Simulation summary

We ran BLYP on a (101) slab of Mo-Co-Al compound MoCo3Al2 (space group P4/mmm, #123) (10.5 Å thin film) and found that its density of states within about 0.2 eV of the Fermi energy is 0.777 states/eV per atom. We ran N12 on GaAl3Cu4Se2Te6 (space group P1, #1) (remark: doubtful: it includes the strain energy of another functional's geometry) and found that its formation energy referenced to the Cm phases of Cu2Ga2SeTe3 and Cu2Al2SeTe3 is -1.419 meV atom⁻¹. We ran DFT-PBEsol on a (100) slab of Ir-Co compound IrCo (space group Pnma, #62) (9.1 Å thin film) and found that its specific surface energy is 2.86 J/m². When an ultrathin sheet of SbSe2 is calculated with DFT-r2SCAN, the electron affinity is 3.93 eV. When a (100) slab of SnPb2SSe2 (space group Imm2, #44) (8.4 Å thin film) is calculated with DFT-HSE06, the ionization potential is 4.77 eV. We ran DFT-PBEsol on a (110) slab of Mg-Sc-Zn-In compound MgScZnIn (space group F-43m, #216) (16.8 Å thin film) and found that its electron work function is 4.17 eV. When a (100) slab of Zr-Fe-Cu compound Zr3FeCu (space group C2/m, #12) (11.8 Å thin film) is calculated with HSE03, the density of states within about 0.2 eV of the Fermi energy is 0.702 states/eV per atom. When a (10-10) slab of yttrium niobium boride (YNb2B6) (space group P6/mmm, #191) (4.7 Å thin film) is calculated with DFT-r2SCAN, the electron work function is 4.85 eV.